| compound | space group | system | method | remark | result | experiment |
|---|---|---|---|---|---|---|
| WTi3C2 | Ima2 | neutral Ti_W, 24 atoms per supercell, pure elements as reference | PBE | - | defect formation energy -0.85 eV | - |
| Na2PtC2 | P-3m1 | (11-20) surface, 6.8 Å film | SCAN | doubtful: it includes the strain energy of another functional's geometry | surface energy 0.53 J/m² | - |
| InGaPAs | P3m1 | (11-20) surface, 6.1 Å film | PW91 | - | electron affinity 4.29 eV | - |
| ZrHfSe4 | - | neutral V_Hf in a sheet, 24 atoms per supercell | HSE03 | - | electron affinity 6.26 eV | - |
| (010) GaInAs2 surface | Cm | slab thickness = 6.2 Å | r²SCAN+D3(BJ) | - | computed band gap 0.54 eV | Ga0.5In0.5As (alloy, F-43m): band gap = 0.72 eV (polycrystal, 300 K, direct, n = 5e16 to 2.5e18 cm-3, photoconductivity) |
| (010) ferroelectric NaNO2 surface | - | slab thickness = 5.5 Å | PBE | - | ionization potential 6.38 eV | - |
| AlGaYN3 | P2_1 | - | PBEsol | - | lattice constant a 5.808 Å; lattice constant b 5.163 Å; lattice constant c 5.858 Å; density 4.952 g/cm³; mean distance to the nearest neighbour 1.956 Å; β of the conventional cell 119.7 ° | - |
| Ni2PdPt | Pmmm | neutral H_i, 32 atoms per supercell, pure elements as reference | PBE | - | defect formation energy 0.07 eV | - |